wurtzite AlAs in P63mc, neutral As-on-Al antisite, 36-atom cell, Al-rich / PBE+D3(BJ) (remark: doubtful: it includes the strain energy of another functional's geometry) / formation energy E_f: 3.04 eV
Hf2ZrSe3Te3 in Cm, sheet, 2 layers / r2SCAN meta-GGA / work function φ: 4.97 eV
Cs2 I6 Pd1 in Fm-3m, neutral Cs monovacancy, 36-atom supercell / DFT (PBEsol) / mean outward relaxation of the nearest neighbours around the defect: -0.018 Å / largest host-atom relaxation distance: 0.018 Å
ordered Ga2AsBr0.5Cl0.5 in Pm / DFT-LDA / cell volume per atom: 26.0 Å^3/atom